Calculated properties

* WMo2VTe8 (P-6m2), antimony substitutional on tungsten, 1 in 4: vdW-DF2 (remark: doubtful: the moment doesn't fit the electron count, so bands are partly filled on this k-mesh) total spin magnetic moment of the cell 4.13 μ_B, max. atomic spin moment ms 0.958 μ_B
* ordered Sn0.1Ge0.2Si0.7 (P1), neutral vacant silicon site (site 2 of 7), 30-atom cell: DFT (r2SCAN) (remark: doubtful: the moment doesn't fit the electron count, so bands are partly filled on this k-mesh) total spin magnetic moment of the cell 0.886 μ_B, max. atomic spin moment ms 0.194 μ_B
* AuAgF6 (P312), palladium substitutional on silver, 1 in 6: r²SCAN+D3(BJ)-ATM total spin magnetic moment of the cell 3 μ_B, max. atomic spin moment ms 0.450 μ_B
* Ag2CO3 (P21/m), Ir substituting for Ag, 25% Ir: r²SCAN+rVV10 (remark: doubtful) total spin magnetic moment of the cell 0.331 μ_B, max. atomic spin moment ms 0.210 μ_B